[PBEsol on HSE06 geometries] 4H-SiC, substitutional phosphorus impurity at the silicon site next to an interstitial fluorine atom (P_{Si}–F_{i}), 4H polytype, charge +1, spin 1/2, on the quasi-cubic site of Si, about C1 symmetry, nucleus: Si with 4 C at 1.87 to 1.89 Å, 4.39 Å from the atom with the most spin (remark: this charge is never the stable one): site spin magnetisation (Voronoi-cell integration) = 0.016 electrons
[r2SCAN+rVV10] rocksalt-structured GaN with 12.5% of its cation sites taken by Li and 25% by Ti, relaxed lattice parameters and positions (zero stress), one Ga30Ti12Li6N48 SQS, no configurational averaging: CN_eff(N) = 5.7, d_mean(N), bond length = 2.095 angstrom
[DD-PBE0 on HSE06 geometries] β-Ga2O3, substitutional selenium impurity at the oxygen site (Se_{O}), charge +1, spin 1/2, on the O site with 3 Ga at a mean 1.91 Å, about C1 symmetry, nucleus: Ga with 5 O at 1.92 to 2.14 Å and 1 Se at 2.40 Å, 2.4 Å from the atom with the most spin (remark: this charge is never the stable one): nuclear quadrupole coupling constant (NQCC) of gallium-69 = -14.0 MHz, site spin magnetisation (Voronoi-cell integration) = 0.000 electrons
[RPBE//r2SCAN+rVV10] hydroxylated (0001) surface of α-Al2O3, with terminal and bridging OH at 5.1 and 5.1 nm⁻² respectively, etch step *Al + *OH + HBr(g) → *Al-Br + H2O(g) (HBr turning OH into H2O), simulation box with 1.37 nm² in-plane area (remark: not checked against measurements): energy of the separated products relative to the separated reactants for the best site found = -0.27 eV
[HSE06 band edges on the r2SCAN+rVV10 line-up] a shorted capacitor of polar (Pca21) Hf0.5Zr0.5O2 (001) between Ti-ended TiN(111) electrodes, 8 cation planes thick, ordered alloy, rock-salt TiN strained to fit the film, abrupt single-domain model, polarization counted from cubic fluorite, with Y in place of all the outermost cations and 1/2 O removed for each outermost cation at its top interface, polarized toward the top interface (remark: this method missed its lab check): electron barrier height for polarization directed away from the interface = 1.25 eV, Schottky barrier for electrons ΦBn (P toward the contact) = 0.94 eV, hole injection barrier at the electrode from which the polarization points away = 4.50 eV, hole barrier height for polarization directed toward the interface = 4.81 eV
[r2SCAN+rVV10] 6-layer WSe2 with AbA BcB CaC AbA CaC AbA stacking, sites labeled bottom to top, uppercase for anions and lowercase for cations: separation of the closest atomic planes of layers 1 and 2 (numbered bottom to top) = 3.276 angstrom, separation of the closest atomic planes of layers 2 and 3 (numbered bottom to top) = 3.267 angstrom, separation of the closest atomic planes of layers 3 and 4 (numbered bottom to top) = 3.266 angstrom, separation of the closest atomic planes of layers 4 and 5 (numbered bottom to top) = 3.267 angstrom, separation of the closest atomic planes of layers 5 and 6 (numbered bottom to top) = 3.276 angstrom
[hybrid DFT (HSE06)] quartz (SiO2) (P3_221), substitutional gallium impurity at the silicon site next to an interstitial hydrogen atom (Ga_{Si}–H_{i}), energetically preferred configuration in each charge state (remark: not checked against measurements): relaxation volume for q = +1, EF at the VBM = 9.0 Å^3, V_rel (q = +1, EF = CBM) = 25.8 Å^3
[rev-vdW-DF2] hydroxylated m-HfO2(001) with 7.6 bridging OH/nm², band of the Mo-O stretch of O bonded to Hf and Mo (one mode per cell) at the reacting site after the step O-H* + MoO2Cl2 → O-MoO2Cl* + HCl, computational cell 1.1 nm² in area (remark: the product may have lower forms): mean bond length ⟨r⟩ of the stretching bonds = 1.761 angstrom
[DFT (PBEsol)] otherwise clean Si0.75Ge0.25(001)-2×1, band of the Si-H stretch of SiH bonded to Ge and two Si (one mode per cell) at the reacting site before the step H* + H* → H2(g) (at the two atoms of one dimer (Si-H and Si-H)), computational cell 2.4 nm² in area: harmonic frequency = 2090 cm^-1
[DFT (r2SCAN)] melt-quenched amorphous InGaZnO4 (quench rate 3 K/ps), O atom (bonded to 2 Ga and 1 Zn; 3.25 Å from the defect) at an O vacancy with one H 3.7 Å away (charge -1; as H on metal; the missing O was bonded to 1 In, 1 Ga and 2 Zn; the metals nearest to the vacant site are Ga at 1.2 Å, Ga at 1.7 Å, Ga at 2.8 Å, Zn at 3.0 Å and In at 3.3 Å) (remark: such values missed their lab check; a learned potential made the glass; it may ionize in a larger cell; metals trap two of the electrons, and in HSE06 such forms are almost never as stable as charge +1): ¹⁷O NMR quadrupolar coupling parameter C_Q = 5.12 MHz, EFG asymmetry parameter η = 0.48
[binary-encounter-Bethe (BEB) theory on G0W0 levels//ωB97X-D3(BJ)] gaseous VPhCl3, name: trichloro(phenyl)vanadium (remark: not checked against measurements): total ionization cross section at an incident electron energy of 70 eV = 27.4 Å², total ionization cross section at an incident electron energy of 100 eV = 26.6 Å², total ionization cross section at an incident electron energy of 200 eV = 21.0 Å², total ionization cross section at an incident electron energy of 500 eV = 12.2 Å², total ionization cross section at an incident electron energy of 1000 eV = 7.41 Å²
[DFT (PBEsol)] single In adatom on bare rutile TiO2(110), unreacted on the surface (remark: the same calculation in r2SCAN+rVV10 missed its lab check; depends on the slab's thickness): E_bind vs. free atom (> 0 if bound) = 2.68 eV
[RPBE//rev-vdW-DF2] the reaction Ru(CH2CHCH2)2(cod)* → Ru(CH2CHCH2)(CH2CHCH)(cod)* + H* on Ru(0001) precovered with 7.5 O per nm², 1.59 nm² cell, cod: 1,5-cyclooctadiene (remark: the reactant is unbound in this method, so this means little): forward activation barrier from the adsorbed reactant = 0.78 eV
[ωB97M-V/SMD//B3LYP-D4] TS2 for the aqueous HO2⁻ oxidation of the Si-Si bond in the SiH2(SiH3)-SiH3 silicon cluster, 4 further explicit waters, etchant at 1 mol/L, multistep oxidation; at this point: Si-O forms, Si-Si breaks, O-O breaks and H transfer: Wiberg bond index (WBI) for the Si-Si bond to the departing group = 0.66, IAO charge on the central Si atom = 0.08 e, IAO atomic charge on the departing Si atom = 0.69 e, Si-O Wiberg bond order (forming bond) = 0.14
[PBEsol on HSE06 geometries] rock-salt MgO, substitutional nitrogen impurity at the oxygen site next to a substitutional nitrogen impurity at the oxygen site (N_{O}–N_{O}), charge -1, spin 1/2, about D2h symmetry, nucleus: Mg with 2 N at 2.09 to 2.10 Å and 4 O at 2.11 to 2.16 Å, 2.09 Å from the atom with the most spin, mean of 2 alike (remark: the isotropic part lacks core polarization): ²⁵Mg isotropic hyperfine coupling constant = 5.78 MHz, axial component b of the ²⁵Mg hyperfine tensor (A∥ = A_iso + 2b) = -0.70 MHz
[HISS] near-interface O vacancy complexed with 2 H atoms at Al2O3/GaN(0001), amorphous Al2O3 on GaN(0001) (Ga face), interface no. 1, 2.7 Å from the interface into the Al2O3 (remark: one site in one model; a metastable level in HSE06; the same calculation in HSE06 missed its lab check): (+1/0) charge transition level above the VBM of GaN = 1.03 eV
[hybrid DFT (HSE06)] N substituting for O, with H added, near the a-HfO2/a-InGa3Zn2O8 interface, z = 2.3 Å into amorphous InGa3Zn2O8, with z = 0 at interface 1 (remark: one site in one model; includes a wider rearrangement of the stack; its depth differs with its charge; the passivant doesn't stay bonded at the defect; not checked against measurements): detachment energy of hydrogen as a free atom, with the charge state staying at +5 = 4.30 eV, detachment energy of hydrogen as a free atom, with the charge state staying at +4 = 2.97 eV, binding energy Eb referenced to an isolated H atom, positive for a bound state, for the Fermi level at the valence band maximum of amorphous InGa3Zn2O8 = 5.19 eV, binding energy of H relative to a free H atom (positive if bound), Fermi level at midgap of amorphous InGa3Zn2O8 = 3.87 eV
[rev-vdW-DF2] the reaction SiH3Cl* → SiH2Cl* + H* on Si-terminated tetragonal MoSi2(112) precovered with 16.9 F per nm², 1.24 nm² cell (remark: the layer has a lower arrangement that the search missed; the surface itself rearranges; the layer rearranges into a higher form than its reference, and a lower one may exist; may include a further rebuilding of the surface): r(Si···H) of the scissile bond in the transition structure = 2.16 angstrom, ν_imag of the transition state (magnitude, slab frozen) = 650 cm^-1, net QTAIM charge on the adsorbate in the transition state = -0.20 e, ΔE_ZPE‡ for the forward reaction = -0.04 eV
[DFT (r2SCAN)] Nb (Im-3m), free-standing 0.7 nm thick (110) film, 3 atomic layers, with 6.4 F atoms/nm² adsorbed in an ordered layer on the top face (remark: this method missed its lab check on elements' work functions): mean work function φ (upper and lower surfaces) = 4.44 eV
[ωB97X-D3(BJ)] the transition state of the gas-phase protolysis SiHCl2OCH3 + CH3OH → SiCl2(OCH3)2 + H2, singlet path: breaking Si–H bond length = 1.68 angstrom, Mayer bond order for the Si-H bond being cleaved = 0.57, breaking H–O bond length = 1.15 angstrom, Mayer bond order for the H-O bond being cleaved = 0.47, d(Si–O) of the forming bond = 1.79 angstrom, Mayer bond index for the forming Si-O bond = 0.78
[hybrid DFT (HSE06)] zinc-blende GaP (F-43m), phosphorus-on-gallium antisite defect (P_{Ga}), spin magnetic moments of 1 and 0 μB in charge states +1 and 0, respectively (remark: from an extrapolated curve; such values missed their lab check): Franck–Condon relaxation energy in charge state +1 after a vertical transition from charge state 0 = 1.42 eV
[DFT (r2SCAN)] amorphous Ga-Zn mixed oxide with a molar Ga-to-Zn ratio of 1:5, H atom (neighbours Ga at 1.61 Å (which has 3 O), Zn at 1.92 Å (3 O); nearest O at 2.77 and 2.78 Å) at an O vacancy holding one H (charge 0; as H on metal; the missing O was bonded to 2 Ga and 1 Zn; nearest metals Ga at 1.7 Å, Zn at 2.0 Å, Ga at 2.9 Å, Zn at 3.0 Å and Zn at 3.3 Å) (remark: a learned potential made the glass; it may ionize in a larger cell; this form is never the stable one in HSE06): Ns↑ − Ns↓ in the atom's PAW sphere = 0.005 electrons
[DFT (r2SCAN)] V_Ga near the interface of Al2SiO5 with the (0001) face of GaN, 3.5 Å inside GaN from its Ga-polar (0001) interface with Al2SiO5 (interface 1), bonded to 4 N (remark: one site in one model; the defect moves or rebonds away from this site; includes a wider rearrangement of the stack; not converged with the cell's size; an unsure charge correction; the same calculation in HSE06 missed its lab check): (+4/+3) charge transition level above the VBM of GaN = 0.22 eV
[HSEsol] rhombohedral perovskite LaAlO3, substitutional calcium impurity at the lanthanum site next to an interstitial hydrogen atom (Ca_{La}–H_{i}), energetically preferred configuration in each charge state (remark: rough, as the host's stress is far from linear; the supercell may bias an open shell's anisotropy; not checked against measurements): strain derivative of the defect formation energy, dE_f/dε, for biaxial tension in the (001) plane, q = +1, EF at the VBM = -58 meV/%, strain sensitivity of the defect formation energy under [100] uniaxial tensile stress, signed minimum over orientations (q = +1, Fermi level at VBM) = -57 meV/%, strain coefficient of the formation energy (tension positive) for uniaxial loading along [100] with free lateral relaxation, most positive over orientations, charge +1, Fermi level at EV = 23 meV/%